{"compound": "europium(II) telluride", "space_group": "#139", "system": "point defect Yb_{Eu}, 25% Yb-doped, under -2% (001) epitaxial strain", "method": "PBE", "remark": "4f moments left out", "total magnetic moment per cell [μ_B]": 20.96, "highest spin moment of any atom [μ_B]": 6.609}